Calculated properties

PBEsol run on orthorhombic MoCo₇ [Pmmm, orthorhombic] finished: net spin moment = 1.09 μB per atom
MS-B86bl run on tetragonal Ti₂FeIrCo₂Al₂ [P4̄m2, tetragonal] finished: net spin moment = 0.12 μB per atom
PBEsol run on tetragonal Pt₃Fe₄ [I4/mmm, tetragonal] finished: net spin moment = 1.75 μB per atom
PBEsol run on rhombohedral Ir₂Co₅ [R3̄m, rhombohedral] finished: net spin moment = 1.23 μB per atom
PBEsol run on tetragonal CeBiTe [P4/nmm, tetragonal], -3% biaxial strain in the (100) plane finished: net spin moment = 0.23 μB per atom
r2SCAN+SOC run on tetragonal ScTiCo₂ [P4/mmm, tetragonal] finished: net spin moment = 0.28 μB per atom
PBEsol run on AlCrRh4Ga2 [P4/mmm], at 3 GPa finished: net spin moment = 0.00 μB per atom
HSE06 run on CdMnSSe [Pmm2], spins alternating (010) planes finished: net spin moment = 0.00 μB per atom
BEEF-vdW run on tetragonal Ba₂RuNbO₆ [P4/mmm, tetragonal], P4/mmm order with 33% unlike pairs finished: net spin moment = 0.11 μB per atom
LDA run on hexagonal ScMn₅ [P6/mmm, hexagonal], on the lattice of ScCo5 finished: net spin moment = 0.00 μB per atom
PBEsol run on tetragonal MnFe₅Ni₂ [I4/mmm, tetragonal] finished: net spin moment = 1.95 μB per atom
PBEsol run on tetragonal Ag₂CoSiTe₄ [I4̄2m, tetragonal], +0.8% biaxial strain in the (001) plane finished: net spin moment = 0.24 μB per atom
AM05 run on cubic BaSrMnVO₆ [F4̄3m, cubic] finished: net spin moment = 0.21 μB per atom
HSE06 run on beta-Co, -3% uniaxial strain along [001] finished: net spin moment = 1.83 μB per atom; vs lab value: unstrained Co (cubic, Fm-3m): saturation moment per atom = 1.745 μB (0 K, absolute saturation)
HSE06 run on orthorhombic FeTeMoO₆ [P2₁2₁2, orthorhombic] (remark: not the ground state) finished: net spin moment = 0.44 μB per atom
PBEsol+SOC run on cubic VCd₃ [Pm3̄m, cubic], -1.5% uniaxial strain along [110] (remark: not the ground state) finished: net spin moment = 0.67 μB per atom
r2SCAN-L run on tetragonal PdNi₂In [P4/mmm, tetragonal], +2% biaxial strain in the (001) plane finished: net spin moment = 0.17 μB per atom
BLYP run on trigonal CaInVF₆ [P312, trigonal], +2% uniaxial strain along [0001] finished: net spin moment = 0.22 μB per atom
HSE06 run on tetragonal SrLaFe₂O₅ [P4/mmm, tetragonal] finished: net spin moment = 1.00 μB per atom
LDA run on orthorhombic Sc₂MnNi₂ [Immm, orthorhombic] (remark: not the ground state) finished: net spin moment = 0.66 μB per atom
PBEsol run on rhombohedral Co₃AsO₈ [R3̄m, rhombohedral], at 10 GPa (remark: doubtful: a reported test of magnetic order or of stability may not show what is said of it) finished: net spin moment = 0.17 μB per atom
PBEsol run on rhombohedral Fe₄CoSi₂ [R3̄m, rhombohedral] finished: net spin moment = 1.12 μB per atom
HSE06 run on orthorhombic MnCd₇SeTe₇ [Pmm2, orthorhombic] finished: net spin moment = 0.31 μB per atom
r2SCAN run on tetragonal Sc₂IrCo [P4/mmm, tetragonal], P4/mmm order with 33% unlike pairs finished: net spin moment = 0.07 μB per atom